Crystal & Case & Functional & Remark & Result \\
\hline
Ru(CO)5 adsorbed on Ru(0001) precovered with 5.0 O per nm² & 1.59 nm² cell & rev-vdW-DF2 & a ligand is bound by another atom than usual; an adsorbed state may be short-lived & d_min(Ru_ads-Ru_surf) 2.71 Å; minimum adsorbate–surface C–Ru distance 1.88 Å; minimum adsorbate–surface O–Ru distance 2.21 Å; longest Ru–O bond in the adsorbed species 2.38 Å; longest C–O bond in the adsorbed species 1.24 Å; longest Ru–C bond in the adsorbed species 2.00 Å \\
Ru(acac)2(CO)2 adsorbed on Ru/Si-terminated CsCl-type RuSi(110) & acac: acetylacetonate & rev-vdW-DF2 & - & d_min(Ru_ads-Ru_surf) 3.04 Å; minimum adsorbate–surface O–Si distance 1.76 Å \\
Ru(CO)4 on Al-terminated RuAl(100) with 22.3 Ru atoms per nm² preadsorbed & 1.07 nm² cell & rev-vdW-DF2 & the program warned about an electronic state; the layer rearranges into a lower form than its reference; it may split as it lands; the layer has a lower arrangement that the search missed; the layer is metastable & d_min(Ru_ads-Ru_surf) 2.70 Å; minimum adsorbate–surface C–Ru distance 2.00 Å; minimum adsorbate–surface O–Ru distance 2.17 Å; longest Ru–C bond in the adsorbed species 2.03 Å; longest C–O bond in the adsorbed species 1.29 Å \\